First-principles data

crystal & functional & remark & result \\
\hline
cubic Na(110) on cubic Ca$_2$Nb$_2$O$_7$(110) & r2SCAN+rVV10 & this method failed a lab check: work of separation & ideal work of separation 0.756 J m-2 \\
cubic Cr$_3$Si(100) on cubic ZrN(100) & r2SCAN+rVV10 & - & ideal work of separation 3.81 J m-2; closest atomic contact across the interface 1.98 Å; work function difference (Cr$_3$Si minus ZrN) 1.98 eV \\
cubic LaNi$_2$(100) on orthorhombic Ni$_2$Si(100) & r2SCAN+rVV10 & - & ideal work of separation 3.38 J m-2; closest atomic contact across the interface 2.20 Å; work function difference (LaNi$_2$ minus Ni$_2$Si) -1.24 eV \\
cubic YN(100) on tetragonal PrSF(001) & r2SCAN+rVV10 & - & ideal work of separation 0.539 J m-2; closest atomic contact across the interface 3.12 Å; interfacial dipole energy -1.05 eV \\
TiSi$_2$(010) (Cmcm) on rhombohedral Ga$_7$Te$_{10}$(01$\bar{1}$2) & r2SCAN+rVV10 & this method failed a lab check: work of separation & ideal work of separation 1.60 J m-2 \\
Fm-3m Co(111) on P63/mmc Hf(0001) & r2SCAN+rVV10 & - & ideal work of separation 4.89 J m-2; closest atomic contact across the interface 2.46 Å; work function difference (Co minus Hf) 0.708 eV \\
cubic Pt(111) on orthorhombic V$_3$B$_4$(112) & r2SCAN+rVV10 & - & ideal work of separation 4.44 J m-2; closest atomic contact across the interface 2.06 Å; work function difference (Pt minus V$_3$B$_4$) 1.10 eV \\
tetragonal ZrO$_2$(101) on hexagonal InN(0001)A & r2SCAN+rVV10 & - & ideal work of separation 1.87 J m-2; closest atomic contact across the interface 1.90 Å; interfacial dipole energy -0.0514 eV \\